Simulation summary

| formula | space group | case | method | d(Sc–C) for the 3 closest C atoms [Å] | harmonic scandium–carbon stretch constant for the 3 closest carbon atoms [eV/Å²] | d(Sc–C) for the 4th nearest C atom [Å] | Sc–C stretching force constant for the 4th nearest C atom [eV/Å²] |
|---|---|---|---|---|---|---|---|
| 4H-SiC | P63mc | Sc on the Si site (Sc_Si), 4H structure, k site of the Si sublattice, defect charge -1 | DFT-r2SCAN | 2.10 | 11.0 | 2.14 | 9.5 |